* V2C (space group P-3m1): PET-OMAD-S (machine-learned potential) elastic constant C44 55.60 GPa, Poisson's ratio (Hill average) 0.320, longitudinal speed of sound in a polycrystal 7.513 km/s, transverse speed of sound in a polycrystal 3.865 km/s, elastic Debye temperature 587.3 K [expt.: VC0.5 (alloy, orthorhombic, Pbcn): Debye temperature 490 K (calorimetric)]
* WMoC (space group I-4m2): PBEsol resistivity at 300 K 21.6 μΩ cm
* trigonal TaNbN (space group P3m1): PBEsol (remark: without LO-TO splitting) highest zone-center phonon 559 cm-1
* cubic VF2 (space group Fm-3m): PBEsol formation energy -2.14 eV/atom
* alpha-Ta2C, at 3 GPa: PET-OMAD-S (machine-learned potential) bulk modulus 246 GPa
* wurtzite ZnO (space group P63mc): PBEsol electron effective mass 0.13 m_e [expt.: electron mass 0.27 m_e (hexagonal, 300 K)]
* cubic NiSi2 (space group Fm-3m), at 6 GPa: r2SCAN (remark: without LO-TO splitting) highest zone-center phonon 356 cm-1
* B1 TlCl: PBE (remark: without LO-TO splitting) highest zone-center phonon 61 cm-1 [expt.: TlCl (Pm-3m): zone-centre TO phonon 60.4 cm⁻¹ (low temperature)]